At the rev-vdW-DF2 level, adsorbed OOH on Me-amd-precovered (2.5 nm⁻²) Ir(111) (1.61 nm² cell, Me-amd: N,N'-dimethylacetamidinate) (remark: this method missed its lab check on clean surfaces; an adsorbed state may be short-lived) shows a ΔE_form (ref. H2O(g) and H2(g)) of 2.93 eV.